- (0001)-oriented α-Al2O3 with a bare surface, band of the symmetric N-C stretch of CH3 bonded to N (mixed with the rock of CH3 bonded to N; one mode per cell) at the reacting site after the step SiMe3(NMe2) → SiMe3* + NMe2*, 1.4 nm² supercell: rev-vdW-DF2 (remark: the product may have lower forms) mean length of the stretching bonds 1.449 Å
- bare Si(001)-2×1, band of the rock of SiH2 bonded to two Ge (one mode per cell) at the reacting site after the step SiH2(g) → SiH2* (at neighbouring atoms of two dimers in one row (bare Ge and bare Ge)), 2.4 nm² supercell: rev-vdW-DF2 (remark: the product may have lower forms) harmonic wavenumber 378 cm-1
- gas-phase reaction Zr(OMe)4 → Zr(OMe)3 + OMe: PBE0-D3(BJ) Zr-O distance to the leaving ligand in the reactant 1.926 Å, total Wiberg-Mayer bond order to the leaving ligand 0.95, relaxed force constant of the bond that breaks 377 N/m, Bader charge on the leaving ligand in the reactant -0.66 e, electronic dissociation energy to unrelaxed fragments 494 kJ/mol
- clean (111) surface of rhodium, Si atom (in ClSi; bonded to Cl, and to 3 Rh of the surface) of reacted SiH3Cl (split into ClSi (on Rh) and 3 × H (on Rh)), surface coverage 1.01 nm⁻²: PBEsol ΔSCF on r²SCAN+rVV10 geometries (remark: its lab check passed, but had no case like this; other products may be lower) core-level Si 2p3/2 binding energy (from the Fermi level, calibrated to one measured line) 99.83 eV
- substitutional Pd at the Ni site 0.5 Å below the Ni/Si-terminated NiSi(111) surface, b < a < c setting: r²SCAN+rVV10 on rescaled rev-vdW-DF2 geometries (remark: the same calculation in rev-vdW-DF2 missed its lab check on pure metals) substitution energy (Pd taken from solid Pd, Ni returned to ferromagnetic solid Ni) -0.17 eV, segregation energy (from the like site 4.0 Å deep, negative if this site is favored) -0.43 eV
- a-InGaZnO (In:Ga:Zn = 1:3:6), Zn atom (neighbours O at 1.87, 2.00, 2.12, 2.18 and 2.33 Å; nearest metal Zn at 2.88 Å; 2.84 Å from the defect) at interstitial H (charge 0; as H on metal; nearest metals Zn at 1.7 Å, Zn at 1.7 Å, Ga at 2.8 Å, Zn at 2.8 Å and Zn at 3.1 Å): LAK on r²SCAN geometries (remark: a learned potential made the glass; the structure isn't a minimum in HSE06; the isotropic part lacks core polarization; this form is never the stable one in HSE06) isotropic ⁶⁷Zn hyperfine coupling -6.8 MHz, principal ⁶⁷Zn hyperfine value (smallest in size) -5.9 MHz, principal ⁶⁷Zn hyperfine value (middle in size) -6.9 MHz, principal ⁶⁷Zn hyperfine value (largest in size) -7.4 MHz
- model native oxide of Cu: Cu2O(100), bridging OH coverage 5.6 per nm², reaction Ru(PhEt)(Et-chd) → C16H21Ru* + H* (by C-H scission; Ru(PhEt)(Et-chd) = (1-ethyl-1,4-cyclohexadiene)(ethylbenzene)ruthenium), 1.43 nm² surface unit cell: optB88-vdW//r²SCAN+rVV10 (remark: r2SCAN+rVV10 missed its lab check on barriers; a lower path may exist; crowded by its periodic images) activation barrier (from the adsorbed state) 1.66 eV, transition-state energy (relative to the separated reactants) 0.42 eV
- unimolecular decomposition of ZnCl2(PH3)(g) to ZnCl(PH3)(g) and Cl(g): ωB97M-V//ωB97X-D3(BJ) (remark: not checked against measurements) bond dissociation energy at 0 K 4.55 eV
- cobalt disilicide in Fm-3m, Ni diffusing by the vacancy mechanism, Co-site species + V_Co pair, chemical-potential range cut off by elemental precipitation or spontaneous vacancies, stability against other compounds not imposed: RPBE on r²SCAN geometries (remark: the same calculation in r2SCAN missed its lab check; an upper bound; diffusion in real samples may be far faster) activation energy of diffusion with equilibrium vacancies (Co-rich) 4.46 eV, activation energy of diffusion with equilibrium vacancies (Si-rich) 3.22 eV
- InGaZnO4 (amorphous, quench rate = 270 K/ps), O atom (of a hydroxyl; neighbours Ga at 1.89 Å (which has 4 O), Zn at 2.00 Å (4 O), In at 2.48 Å (6 O); H at 1.017 Å; 1.02 Å from the defect) at interstitial H (charge +1; as a hydroxyl; nearest metals Zn at 2.4 Å, In at 2.6 Å, Ga at 2.6 Å, In at 2.8 Å and In at 2.9 Å): LAK ΔSCF on r²SCAN geometries (remark: a learned potential made the glass; without the cell's charged background, about 0.2 eV higher per unit of positive charge) core-level O 1s binding-energy shift (relative to its element's mean in the defect-free film) 1.46 eV
- one Pd atom on a free-standing 1H-WSe2 sheet with an O impurity on one Se site of the upper surface: HSE06+rVV10 on r²SCAN+rVV10 geometries (remark: not checked against measurements) barrier to pass through the sheet from where it lands (from above) 3.47 eV, barrier to pass through the sheet from where it lands (from below) 3.65 eV
- the reaction Al(N(CH3)2)(iPr-amd)* → Al(iPr-amd)* + N(CH3)2* on Al/Ni-terminated NiAl(110), iPr-amd: N,N'-diisopropylacetamidinate: rev-vdW-DF2 (remark: the saddle has no imaginary mode on a rigid slab; the saddle is mainly another motion than the bond's breaking) Al-N distance in the transition state (breaking bond) 3.09 Å, net Bader charge on the adsorbate in the transition state 0.27 e, zero-point correction to the forward barrier -0.05 eV
- interstitial O2 molecule in amorphous In-Ga-Zn oxide (In:Ga:Zn = 2:1:3), charge -2, as a peroxide ion, with O bonded to Ga at 1.97 Å, Zn at 2.10 Å, Zn at 2.35 Å, and O bonded to Zn at 2.09 Å, Zn at 2.17 Å, In at 2.55 Å: r²SCAN (remark: a learned potential made the glass) O-O bond length 1.483 Å, highest harmonic wavenumber of the defect's atoms, with the host held 854 cm-1, mean Bader charge of that O -0.71 e
- α-cristobalite SiO2(101) with 4.9 Q3 silanols (single Si-OH) per nm², reaction O-Hf(NEtMe)3* + MeOH → O-Hf(NEtMe)2(OMe)* + HNEtMe (co-reactant's ligand exchange; following O-H* + Hf(NEtMe)4 → O-Hf(NEtMe)3* + HNEtMe; the grafted Hf is bonded to one O and one OH of the surface), surface cell area 1.63 nm²: transition-state theory on ωB97M-V//r²SCAN+rVV10 (remark: r2SCAN+rVV10 missed its lab check on barriers; a barrierless path may exist; the products lie above the transition state) log10 of the rate constant of crossing the barrier in s⁻¹ (from the adsorbed state, 100 °C) 10.3, log10 of the rate constant of crossing the barrier in s⁻¹ (from the adsorbed state, 200 °C) 10.9, log10 of the rate constant of crossing the barrier in s⁻¹ (from the adsorbed state, 300 °C) 11.2, log10 of the rate constant of crossing the barrier in s⁻¹ (from the adsorbed state, 400 °C) 11.5
- amorphous In-Ga oxide (In:Ga = 1:5), Ga atom (neighbours O at 1.89, 1.90, 1.96, 1.97 and 2.05 Å; nearest metal Ga at 2.89 Å), defect-free, quenched sample 1: r²SCAN ΔSCF (remark: not checked against measurements; a learned potential made the glass) core-level Ga 2p binding-energy shift (relative to its element's mean in the defect-free film) -0.04 eV
- Ga3Ni2 in P-3m1, r²SCAN geometry: r²SCAN + Boltzmann transport with a constant mean free path (remark: this method missed its lab check) ordinary weak-field Hall coefficient at 295 K (negative if electron-like) (field along a) 1.72 ×10⁻¹⁰ m³/C, ordinary weak-field Hall coefficient at 295 K (negative if electron-like) (field along c) 3.08 ×10⁻¹⁰ m³/C, ordinary weak-field Hall coefficient at 295 K (negative if electron-like) (averaged over directions) 2.17 ×10⁻¹⁰ m³/C